When RhRu₅ (101̄0) [R32, no. 155] (6.7 Å thick) is calculated with DFT (PBEsol), the work function is 4.6 eV.

We ran HSE06 hybrid DFT on a (101) film of Ca5Ag4Zn (about 7 Å thick ({510} on the underlying cubic axes), with Li for the outermost Ag) and found that its work function is 2.8 eV.